Simulation summary

Crystal, Space group, Case, Method, Remark, Result, lab value
Cd replacing B next to a vacant N site in a free-standing h-BN monolayer, -, -, r2SCAN+rVV10+SOC, the electrons may not be bound; such values missed their lab check, (-/2-) thermodynamic transition level above the valence band edge 6.00 eV; (-1/-2) transition level referenced to vacuum -0.04 eV, -
tetragonal rutile stannic oxide, -, "point defect Mo_Sn, net spin 1 μB at charge +1 and 2 μB at charge 0", HISS, this method missed its lab check, (+/0) thermodynamic transition level above the valence band edge 2.96 eV; (+/0) thermodynamic transition level below the conduction band edge 1.09 eV, -
zinc-blende gallium(III) phosphide, F-43m, "point defect Ag_Ga, net spin 3 μB at charge +1 and 2 μB at charge 0", DD-r2SCAN, the spin is unsure, (+/0) thermodynamic transition level above the valence band edge 0.07 eV; (+/0) thermodynamic transition level below the conduction band edge 2.28 eV, -
HfZrO4, Cmmm, Cu on Hf's site, r2SCAN with HSE06 band edges, less sure for a partly filled d or f shell; the host's gap may be too narrow; this method missed its lab check, (-/2-) thermodynamic transition level above the valence band edge 1.84 eV; (-/2-) thermodynamic transition level below the conduction band edge 3.46 eV; (2-/3-) thermodynamic transition level above the valence band edge 3.49 eV; (2-/3-) thermodynamic transition level below the conduction band edge 1.81 eV, -
rutile titania, -, "point defect Os_Ti, net spin 3 μB at charge +1 and 2 μB at charge 0", DD-r2SCAN, depends on the cell's size, (+/0) thermodynamic transition level above the valence band edge 2.40 eV; (+/0) thermodynamic transition level below the conduction band edge 1.08 eV, -
wurtzite aluminum nitride, P63mc, "C_N–C_N pair, in its lowest form at each charge", r2SCAN, the spin is unsure; not checked against measurements, (2+/0) thermodynamic transition level above the valence band edge 0.78 eV; rate of change with pressure of E_T − E_V for the (+2/0) level -18 meV/GPa; d[E_C − ε(+2/0)]/dP 60 meV/GPa, -
diamond cubic silicon, Fd-3m, "B_Si–Mn_i pair, net spin 5 μB at charge +1 and 4 μB at charge 0", HSE06, -, (+/0) thermodynamic transition level above the valence band edge 0.78 eV; (+/0) thermodynamic transition level below the conduction band edge 0.36 eV, -
rhombohedral LN, R3c, point defect Ag_Nb, G₀W₀@r2SCAN + r2SCAN relaxation energies, less sure for a partly filled d or f shell; the host's gap is unsure; not converged with the cell's size; not checked against measurements, (3+/0) thermodynamic transition level above the valence band edge 0.96 eV; (3-/4-) thermodynamic transition level above the valence band edge 3.21 eV, -
Al-adatom defect on free-standing monolayer SnS in the puckered phase, -, -, r2SCAN+rVV10, the same atoms are lower as another defect; an unsure charge correction; such values missed their lab check, (-/2-) thermodynamic transition level above the valence band edge 2.23 eV; (-/2-) thermodynamic transition level below the conduction band edge -0.36 eV; (-1/-2) transition level referenced to vacuum -2.72 eV, -
calcium fluoride, Fm-3m, "V_F–V_F pair, in its lowest form at each charge", DD-r2SCAN, not checked against measurements, (0/-) thermodynamic transition level above the valence band edge 11.11 eV; rate of change with pressure of E_T − E_V for the (0/-1) level 40 meV/GPa; d[E_C − ε(0/-1)]/dP 31 meV/GPa, -
MgZn3Se4, P-43m, "interstitial Cu, an ordered alloy", r2SCAN with HSE06 band edges + a hydrogenic model with r2SCAN's band mass, a lower state may be missing; less sure for a partly filled d or f shell; the host's gap may be too narrow, (+/0) thermodynamic transition level above the valence band edge 2.61 eV; (+/0) thermodynamic transition level below the conduction band edge 0.03 eV, -
"Rh interstitial defect in hydrogenated amorphous silicon nitride with excess Si (SiN:H, 13 at.% H)", -, mean over cells' lowest sites, HSE06 on r2SCAN geometries, not checked against measurements; the glass is a bond-switching model, (+/0) thermodynamic transition level above the valence band edge 1.29 eV; (0/-) thermodynamic transition level above the valence band edge 1.43 eV, -
β-gallia, -, "Be_Ga–Zr_Ga pair, in its lowest form at each charge", HSE06, its two charges lie on unlike sites or axes; not checked against measurements, (+/0) thermodynamic transition level above the valence band edge 0.69 eV; rate of change with pressure of E_T − E_V for the (+1/0) level -16 meV/GPa; d[E_C − ε(+1/0)]/dP 62 meV/GPa, -
ordered In0.25Al0.75As, P-43m, "point defect Fe_i, an ordered alloy", DD-RSH-CAM, a lower state may be missing; less sure for a partly filled d or f shell; this method missed its lab check, (2+/+) thermodynamic transition level above the valence band edge 1.48 eV; (2+/+) thermodynamic transition level below the conduction band edge 0.78 eV; (+/0) thermodynamic transition level above the valence band edge 2.10 eV; (+/0) thermodynamic transition level below the conduction band edge 0.16 eV, -
Ga3AlP4, P-43m, "Rh on Al's site, an ordered alloy", G₀W₀@r2SCAN + r2SCAN relaxation energies, less sure for a partly filled d or f shell; a charge may not be stable; a lower state may be missing; not converged with the cell's size; not checked against measurements, (2+/+) thermodynamic transition level above the valence band edge 0.24 eV, -
Fe_Mo with an adjacent Se vacancy in freestanding single-layer 2H-MoSe2, -, -, HSE06, a charge is only barely stable; such values missed their lab check, (-/2-) thermodynamic transition level above the valence band edge 1.92 eV; (-/2-) thermodynamic transition level below the conduction band edge 0.05 eV; (-1/-2) transition level referenced to vacuum -3.80 eV, -
Rh_i in amorphous ZrSiO4, -, mean over cells' lowest sites, r2SCAN+rVV10 on r2SCAN geometries, not checked against measurements; a learned potential made the glass, (3+/2+) thermodynamic transition level above the valence band edge 1.16 eV; (2+/+) thermodynamic transition level above the valence band edge 1.67 eV; (+/0) thermodynamic transition level above the valence band edge 2.85 eV; (0/-) thermodynamic transition level above the valence band edge 3.22 eV, -
zinc-blende indium(III) phosphide, -, "point defect Ti_In, net spin 0 μB at charge +1 and 1 μB at charge 0", HISS, this method missed its lab check, (+/0) thermodynamic transition level above the valence band edge 0.37 eV; (+/0) thermodynamic transition level below the conduction band edge 1.36 eV, "InP (F-43m): defect level below the conduction band = 0.63 eV (for Ti, deep donor, Ti3+/Ti4+ transition), defect level below the conduction band = 0.6 eV (for Ti, deep donor, approximate)"
monoclinic zirconium oxide, P21/c, "Ta_Zr–H_i pair, in its lowest form at each charge", HSE06, not checked against measurements, (0/-) thermodynamic transition level above the valence band edge 4.95 eV; rate of change with pressure of E_T − E_V for the (0/-1) level 15 meV/GPa; d[E_C − ε(0/-1)]/dP -19 meV/GPa, -
cubic scandium(III) oxide, Ia-3, point defect B_O, DD-RSH-CAM, the host's gap may be too wide, (2+/0) thermodynamic transition level above the valence band edge 5.24 eV; (2+/0) thermodynamic transition level below the conduction band edge 2.04 eV, -
MgO, Fm-3m, "F on O's site next to Ga on Mg's site, in its lowest form at each charge", DD-r2SCAN, the pair may not be bound; not checked against measurements, (2+/0) thermodynamic transition level above the valence band edge 6.09 eV; rate of change with pressure of E_T − E_V for the (+2/0) level 26 meV/GPa; d[E_C − ε(+2/0)]/dP 38 meV/GPa, -
Ga_i in amorphous Al3O3N, -, mean over cells' lowest sites, PBEsol on r2SCAN geometries, not checked against measurements; a learned potential made the glass; charge or spin leaves the guest in some cells, (+/0) thermodynamic transition level above the valence band edge 3.03 eV, -
cuprite (dicopper oxide), -, point defect C_O, G₀W₀@r2SCAN + r2SCAN relaxation energies, "spin-orbit coupling matters here, and is left out; a charge may not be stable; a doubtful quasiparticle; not converged with the cell's size; not checked against measurements", (+/0) thermodynamic transition level above the valence band edge 0.04 eV, -
beta-silicon nitride, P63/m, point defect Ce_Si, HSE06, less sure for a partly filled d or f shell; the host's gap may be too narrow; not checked against measurements, (-/2-) thermodynamic transition level above the valence band edge 5.37 eV; (-/2-) thermodynamic transition level below the conduction band edge 0.39 eV, -
rhombohedral LaAlO3, R-3c, Ru on La's site, r2SCAN with HSE06 band edges, less sure for a partly filled d or f shell; r2SCAN misplaces the host's 4f levels; the host's gap may be too narrow, (-/2-) thermodynamic transition level above the valence band edge 3.68 eV; (-/2-) thermodynamic transition level below the conduction band edge 1.64 eV, -
Ga7AlAs8, F-43m, "Fe on Ga's site, an ordered alloy, on the 24g site with 4 As neighbours at a mean 2.46 Å", DD-RSH-CAM, "spin-orbit coupling matters here, and is left out; less sure for a partly filled d or f shell; this method missed its lab check", (0/-) thermodynamic transition level above the valence band edge 0.44 eV; (0/-) thermodynamic transition level below the conduction band edge 1.27 eV, -
Zn4SeS3, P-43m, "Re on Zn's site, an ordered alloy", HSE06, "spin-orbit coupling matters here, and is left out; less sure for a partly filled d or f shell; the host's gap may be too narrow", (2+/+) thermodynamic transition level above the valence band edge 0.68 eV; (2+/+) thermodynamic transition level below the conduction band edge 2.36 eV; (+/0) thermodynamic transition level above the valence band edge 1.86 eV; (+/0) thermodynamic transition level below the conduction band edge 1.18 eV, -
an extra Au atom in amorphous La2O3, -, mean over cells' lowest sites, PBEsol on r2SCAN geometries, not checked against measurements; a learned potential made the glass, (+/-) thermodynamic transition level above the valence band edge 1.77 eV, -
interstitial Au in organosilicate glass (SiCOH) with CH2 making up a quarter of the inter-silicon bridges, -, mean over cells' lowest sites, r2SCAN+rVV10 on r2SCAN geometries, not checked against measurements; the glass is a bond-switching model, (+/-) thermodynamic transition level above the valence band edge 2.31 eV, -
substitutional Y on the W site with an adjacent H adatom in freestanding single-layer 2H-WS2, -, -, rev-vdW-DF2, the same atoms are lower as another defect; such values missed their lab check, (+/0) thermodynamic transition level above the valence band edge -0.19 eV; (+/0) thermodynamic transition level below the conduction band edge 2.05 eV; (+1/0) transition level referenced to vacuum -6.12 eV; (0/-) thermodynamic transition level above the valence band edge 0.81 eV; (0/-) thermodynamic transition level below the conduction band edge 1.05 eV; (0/-1) transition level referenced to vacuum -5.12 eV, -
zirconium orthosilicate, I41/amd, "P_Si–V_O pair, in its lowest form at each charge", HSE06, the spin is unsure; not checked against measurements, (0/-) thermodynamic transition level above the valence band edge 5.60 eV; rate of change with pressure of E_T − E_V for the (0/-1) level -2 meV/GPa; d[E_C − ε(0/-1)]/dP 29 meV/GPa, -
tetragonal perovskite barium titanium oxide, -, point defect Li_i, DD-RSH-CAM, the perfect host is probably unstable at 0 K; a lower state may be missing; this method missed its lab check, (+/0) thermodynamic transition level above the valence band edge 3.65 eV; (+/0) thermodynamic transition level below the conduction band edge 0.67 eV, -